First-principles data

Calculations on SrLaAsS (space group R3m, #160) with r²SCAN+rVV10 yield a volume per atom of 28.7 Å³ per atom. Calculations on Ti2V3Si4 (space group P2_1/c, #14) with r2SCAN yield a volume per atom of 13.7 Å³ per atom. With r2SCAN, we obtain for V8Cr2Co (space group C2/m, #12) a volume per atom of 12.5 Å³ per atom. Calculations on SrMgPtAg (space group R3m, #160) with r2SCAN yield a volume per atom of 24.1 Å³ per atom. Calculations on Mg2Pd3P2 (space group C2/m, #12) with r2SCAN yield a volume per atom of 15.8 Å³ per atom. With r2SCAN, we obtain for LiAgS (space group Fddd, #70) a volume per atom of 18.8 Å³ per atom. Calculations on Fe2(SeO4)3 (space group P21/c) with r²SCAN+U yield a volume per atom of 13.5 Å³ per atom. With r2SCAN, we obtain for Li2AlF5 (space group Cmcm, #63) a volume per atom of 10.7 Å³ per atom. Calculations on RaPu(PO4)2 (space group C2/c, #15) with r2SCAN yield a volume per atom of 13.4 Å³ per atom. With r²SCAN+U, we obtain for double perovskite Ca2FeIrO6 a volume per atom of 11.4 Å³ per atom. Calculations on Rb2PtP2 (space group Cmcm, #63) with r²SCAN+rVV10 yield a volume per atom of 28.1 Å³ per atom. With r²SCAN+rVV10, we obtain for CaAl2Br8 (space group C2/m, #12) a volume per atom of 32.9 Å³ per atom. With r2SCAN, we obtain for Zr4CoAu (space group P4/mcc, #124) a volume per atom of 19.8 Å³ per atom. Calculations on TbDyCu2O2Se2 (space group P4mm, #99) with r2SCAN yield a volume per atom of 16.3 Å³ per atom. With r²SCAN+rVV10, we obtain for Cs2Mg2Po3 (space group C2/m, #12) a volume per atom of 42.6 Å³ per atom. With r2SCAN, we obtain for V8Al4C3N (space group P-3m1) a volume per atom of 11.7 Å³ per atom.